DFT results

* 2H-WSe₂, Ti at an interstitial site (Tiᵢ): hybrid DFT (HSE06) (remark: a lower state may be missing; a less sure level; may be too deep; less sure for a partly filled d or f shell; this method missed its lab check) charge-state transition level (0/+1) referenced to the VBM 1.45 eV, charge-state transition level (0/+1) under the CBM 0.07 eV
* beta-Si₃N₄ [P6₃/m, no. 176], C at an interstitial site (Cᵢ), energetically preferred configuration in each charge state: DFT (r2SCAN) (remark: not checked against measurements) trace of the relaxation volume tensor for q = -2, E_F at the VBM 8.0 Å3, ΔV_rel (q = -2, E_F = E_C) 3.4 Å3, gradient of formation energy against tensile biaxial strain, (001) plane, charge -2, p-type limit (E_F at VBM) -102 meV/%, lowest slope of formation energy vs. tensile strain among defect orientations, uniaxial stress along [100], charge -2, Fermi level at the valence band maximum -179 meV/%, formation energy change per unit tensile strain under [100] uniaxial stress, highest value over orientations, q = -2, E_F at the valence band maximum 83 meV/%
* the Σ3 (552)/(112)[1-10] asymmetric tilt grain boundary in bcc Ta: DFT (r2SCAN) (remark: may depend on the cell's size) radius of the largest sphere that contains no nucleus 2.09 angstrom
* Ru(0001) slab with a single Ag-for-Ru substitution at 4.2 Å depth: rev-vdW-DF2 perpendicular height of silver measured from the outermost atoms of the clean surface -4.20 angstrom, Ag displacement from the ideal lattice site 0.01 angstrom, shortest d(Ag–Ru) 2.70 angstrom, Bader effective charge of Ag -0.15 e, maximal displacement magnitude among host atoms 0.07 angstrom
* splitting of chemisorbed SiBr₃I into adsorbed SiBr₃ and an iodine adatom on Si-terminated C54-type TiSi₂(111): r2SCAN+rVV10//rev-vdW-DF2 (remark: not checked against measurements) reaction energy with each species adsorbed separately -1.18 eV
* HCOO adsorbate on Ir(111) with an existing adlayer of 1.9 C5H4Me per nm², slab area 1.61 × 10⁻¹⁴ cm² per cell: r2SCAN+rVV10//rev-vdW-DF2 (remark: the same calculation in rev-vdW-DF2 missed its lab check on clean surfaces; the clean surface's cell may differ in width) change in adsorption energy relative to the clean surface (positive = weaker binding) 0.05 eV
* otherwise clean GaAs(001)-c(4×4)α, reaction H2(g) + CH3* → H* + CH4(g) (exchange with a surface group; the molecule's H atom bonds to the surface group's C atom, and the rest of the molecule stays on the surface) at a surface Ga atom, a neighbouring As bears H, the dimer is the middle one of its block, 1.28 nm² cell: HSE06-D3(BJ)//r2SCAN+rVV10 (remark: not checked against measurements) ΔE_ads before reaction (negative if bound) -0.07 eV, reaction energy with both reactants and products at infinite separation -0.30 eV, energy change from separated reactants to products still adsorbed on the surface -0.50 eV, energy required to desorb the gaseous product 0.20 eV
* aqueous cleavage of the Si-B bond of SiH2(OH)-BH3⁻ (a cluster model of boron-doped silicon) by F⁻, 3 extra explicit H2O, [etchant] = 1 M, direct route, no adduct: ωB97M-V/SMD//B3LYP-D4 (remark: this method missed its lab check; continuum solvation is poor at so high a charge) ΔG(separated reactants → reactant complex) at 25 °C 24.6 kJ/mol, free energy of activation for step 1 (hydrogen transfer) relative to the separate reactants at 25 °C 158.0 kJ/mol, ΔG (separated reactants → intermediate, bond uncleaved, T = 25 °C) 74.6 kJ/mol, Gibbs energy of the second transition state relative to the separated reactants (Si-F forms and Si-B breaks, 25 °C) 90.4 kJ/mol, Gibbs energy ΔG of the post-reactive complex relative to the reactants at infinite separation (25 °C) -57.8 kJ/mol
* free pair of neutral helium and selenium atoms, lowest-energy state found, separate α and β spatial orbitals: scalar-relativistic r2SCAN ⟨S²⟩ at 2.2 Å 2.01, ⟨S²⟩ at 2.4 Å 2.01, ⟨S²⟩ at 2.6 Å 2.01, ⟨S²⟩ at 2.8 Å 2.01
* bare Cu(111), H2 adsorbed on a full inhibitor layer of pyrrole (bound by pyrrole → C4H4N* + ½ H2; 4.0 per nm²), 1.48 nm² cell: transition-state theory on rev-vdW-DF2//r2SCAN+rVV10 (remark: r2SCAN+rVV10 missed its lab check on layers' densities and losses) log10(k_des/s⁻¹) for molecular desorption at 150 °C 12.2, log10(k_des/s⁻¹) for molecular desorption at 250 °C 12.2, log10(k_des/s⁻¹) for molecular desorption at 350 °C 12.2, log10(k_des/s⁻¹) for molecular desorption at 450 °C 12.1
* bare (110) face of RuAl, surface Al atom (bonded to 6 Ru and 3 Al, and to N of the adsorbate; 0.1 Å above the adsorbate-free surface's top heavy atom) beside intact adsorbed NH, surface concentration Γ = 1.00 nm⁻²: r2SCAN ΔSCF on r2SCAN+rVV10 geometries (remark: its lab check passed, but had no case like this) Al 2p3/2 binding energy shift relative to the substrate peak 0.42 eV, Al 2p3/2 BE shift from the substrate line (initial-state part only) 0.43 eV, final-state contribution to the Al 2p3/2 core-level shift relative to the substrate peak -0.01 eV
* gas-phase reaction Cu(hfac)(cod) → Cu(hfac) + cod, cod: 1,5-cyclooctadiene, hfac: hexafluoroacetylacetonate: a collision-limit estimate on PBE0-D3(BJ) with Lindemann falloff (remark: not checked against measurements) upper bound on the rate constant as log10(k/s⁻¹), 300 °C, 100 Pa N₂ 2.9
* reaction Al(Me-amd)(CH3)2* → Al(CH3)2* + Me-amd* on Ni(111), Me-amd: N,N'-dimethylacetamidinate: harmonic transition-state theory on RPBE//rev-vdW-DF2 (remark: the reactant is unbound in this method, so this means little) log10 of the forward rate coefficient in s⁻¹ at 200 °C 8.7, log10 of the forward rate coefficient in s⁻¹ at 300 °C 9.5, log10 of the forward rate coefficient in s⁻¹ at 400 °C 10.1
* the first transition state in the aqueous cleavage of the Si-Ge bond of Si(OH)3-GeH3 (a cluster model of SiGe) by water, 3 further explicit waters, in pure water, associative path; at this point: Si-O forms: ωB97M-V/SMD//B3LYP-D4 Wiberg bond order (WBO) of the silicon–germanium bond to the leaving group 0.88, IAO-derived charge of the silicon center 1.55 e, net atomic charge of the leaving Ge from IAO population analysis 0.14 e, Si-O Wiberg bond order (forming bond) 0.22
* gaseous SnCl3(OSiH3)⁺, doublet, cation of: trichloro(siloxo)tin: ωB97X-D3(BJ) (remark: the ion is at best metastable) max. bond angle Cl-Sn-O 102 °
* gas-phase reaction Ga(triaz) → Ga + triaz, triaz: 1,3-diisopropyltriazenido: PBE0-D3(BJ) min. d(Ga-N) to the dissociating ligand, reactant structure 2.150 angstrom, maximum Ga-N distance to the leaving ligand in the reactant 2.157 angstrom, overall Wiberg-Mayer bond order between the leaving ligand and the rest of the complex 1.09, total Bader charge of the departing ligand in the reactant complex -0.65 e, D_e to unrelaxed fragments 358 kJ/mol
* H-capped silicon (100)-(2×1) surface, one H on each atom of the dimers, reaction Si-H* + Si2H6 → Si-SiH3* + SiH4, 1.18 nm² of surface per supercell: r2SCAN+rVV10 Si-Si separation at the saddle point (bond formed in the reaction) 2.46 angstrom, d_TS(Si–H) of the bond formed in the reaction 1.84 angstrom, d_TS(Si–H) of the bond cleaved in the reaction 1.85 angstrom, Si-Si distance at the transition state, for a bond that the reaction breaks 2.48 angstrom, lower bound on the saddle-point imaginary frequency 726 cm-1, ZPE contribution to the energy of the transition state measured from the separated reactants -0.03 eV
* amorphous In-Ga-Zn-O (In:Ga:Zn = 1:1:4), In atom (neighbours O at 2.10, 2.13, 2.13, 2.17 and 2.19 Å; nearest metal Ga at 2.98 Å; 2.29 Å from the defect) at an O vacancy (charge +2; the missing O was bonded to 1 In, 1 Ga and 1 Zn; nearest metals In at 2.3 Å, Zn at 2.5 Å, Ga at 2.7 Å, In at 3.4 Å and In at 3.5 Å): LAK on r2SCAN geometries (remark: such values missed their lab check, which had only other elements; a learned potential made the glass) nuclear quadrupole interaction constant C_Q(¹¹⁵In) 307 MHz, EFG asymmetry parameter η 0.13
* Te-substituted Si₃Ge (P-4m2, 6.25% of Ge atoms replaced, dopant density 7.5×10²⁰ cm⁻³), ordered alloy, neutral dopants in a periodic supercell, undoped r2SCAN lattice parameters, without SOC: HSE06 on r2SCAN geometries (remark: not checked against measurements) doping-induced valence band edge shift (aligned at the host cores) -0.086 eV, spectral weight retained by the valence band edge 98 %, tellurium character of the valence band edge 2.6 %, CBM shift upon doping, with host-core alignment -0.416 eV, Bloch character retained by the conduction band edge 79 %, Te share of the CB edge 8.9 %
* LiMgAuSn [F4̄3m, no. 216], r²SCAN geometry: r2SCAN + Boltzmann transport with a constant mean free path (remark: this method missed its lab check; the lattice has imaginary phonons at 295 K in one or more functionals; the bands' parts of the mean Hall coefficient nearly cancel, so unequal scattering could change even its sign) 295 K Hall concentration (unsigned, from the mean Hall coefficient) 2.98 ×10²² cm⁻³, Hall mobility per nm of mean free path at 295 K 0.667 cm²/(V s)
* 4H-SiC, diffusion of C-site B via C vacancies, path: the lowest for long-range travel within one plane, charge -1: DFT (r2SCAN) (remark: not checked against measurements) migration energy ΔE_m 4.21 eV
* surface reaction H₂O(ads) + Cl(ads) → HCl(ads) + OH(ads) on Mo(111): RPBE//rev-vdW-DF2 (remark: freeing the products takes more than this barrier; a lower minimum lies just before the saddle; only an estimate, as no saddle converged; a reactant or product has no intact minimum) activation barrier with respect to the separately adsorbed reactants 1.30 eV
* ZrO₂ in the tetragonal P42/nmc structure with Mg replacing 6.25% of the cations, charge-balanced by vacancies on 3.12% of the O sites, lattice-matched to the polar phase's (111) plane under -2% biaxial strain, own minimum-energy orientation, cation disorder from a single Zr₃₀Mg₂O₆₂ SQS: r2SCAN+rVV10 effective coordination number of Mg 5.1, mean bond length around Mg 2.073 angstrom, effective coordination number of Zr 6.7, mean bond length around Zr 2.150 angstrom, effective coordination number of O 3.4, mean bond length around O 2.147 angstrom
* gas-phase dissociation Mo(NtBu)Me⁺ → Mo(NtBu) + CH3⁺: ωB97M-V//ωB97X-D3(BJ) (remark: not checked against measurements; a ground state's spin is unsure) energy change on dissociation at 0 K 6.21 eV